Computed values

| formula | symmetry | system | method | lowest optical phonon at the zone centre (negative if imaginary) [cm⁻¹] |
|---|---|---|---|---|
| mercury telluride (HgTe) | P3221 | ε_biax = -2% in the (11-20) plane | PET-OMAD-S (machine-learned potential) | 18.77 |